DFT results

Q: What does DD-PBE0 on HSE06 geometries give for Mg on Al's site next to Zr on Al's site in wurtzite AlN (P63mc) (charge +1, spin 1/2, about Cs symmetry, nucleus: Al with 4 N at 1.89 to 1.90 Å, 2.85 Å from the atom with the most spin)?
A: The quadrupole coupling constant C$_{Q}$(²⁷Al) is 1.20 MHz and the spin-up minus spin-down electron count in the atom's Voronoi cell is -0.005 electrons.

Task: estimate the DD-PBE0 on HSE06 geometries result for the complex formed by a Zr-for-Al substitution and a Ga-for-Al substitution in sapphire (alumina) (charge 0, spin 1/2, about C1 symmetry, nucleus: Al with 6 O at 1.80 to 2.00 Å, 3.25 Å from the atom with the most spin) (remark: this charge is never the stable one).
Answer: quadrupole coupling constant C$_{Q}$(²⁷Al) -4.53 MHz and spin-up minus spin-down electron count in the atom's Voronoi cell 0.005 electrons